Hf<sub>3</sub>Si<sub>4</sub>C<sub>7</sub> in R3m by MACE-MPA-0 (machine-learned potential) (remark: without LO-TO splitting) -> highest zone-center phonon frequency 771 cm⁻¹
Fr2KScBr2Cl4 in I4/mmm by PET-MAD-S 1.6 (machine-learned potential) -> shear modulus (Hill average) 5.76 GPa, Young's modulus (Hill average) 15.58 GPa, elastic constant C11 29.47 GPa, elastic constant C12 18.26 GPa, elastic constant C13 5.52 GPa, elastic constant C33 41.04 GPa
Mg<sub>2</sub>HgZn<sub>3</sub>S<sub>6</sub> in P3m1 by PBEsol -> bulk modulus 67 GPa
Ti3Co2Ir3 in P-62m by CHGNet 0.3.0 (machine-learned potential) -> volume 14.0 Å³ per atom
ZrPd2Mg in P63/mmc by PBEsol -> bulk modulus 132 GPa
NaAuHPS<sub>4</sub> in P1 by PBEsol -> hole mass (harmonic mean over directions) 1.390 m_e, shear modulus (Hill average) 4.29 GPa, Young's modulus (Hill average) 11.20 GPa, highest zone-centre vibration of the computed cell 2387 cm⁻¹, Poisson's ratio (Hill average) 0.306, longitudinal speed of sound in a polycrystal 2.101 km/s
ordered Cd<sub>0.5</sub>Zn<sub>0.5</sub>Se<sub>0.75</sub>Te<sub>0.25</sub> in R3m by PBEsol -> elastic constant C13 35.94 GPa, elastic constant C33 94.11 GPa, elastic constant C44 16.77 GPa, Poisson's ratio (Hill average) 0.338, longitudinal speed of sound in a polycrystal 3.769 km/s, transverse speed of sound in a polycrystal 1.866 km/s
Hf<sub>2</sub>RhAu<sub>3</sub> in P4mm by HISS -> volume 17.7 Å³ per atom
Y<sub>2</sub>AsN in P4/mmm by optB86b-vdW -> volume 19.7 Å³ per atom
CaPdAuGa in R3m by LDA -> density of states within about 0.2 eV of the Fermi level 0.447 states/eV per atom, mean Fermi velocity 7.464 10⁵ m/s
LaPdInGa2 in I-4m2, on the lattice of LaPdHgGa2 by r2SCAN+SOC -> density of states within about 0.2 eV of the Fermi level 0.384 states/eV per atom
BaAuSiGe<sub>2</sub> in I4mm by WC -> density of states within about 0.2 eV of the Fermi level 0.254 states/eV per atom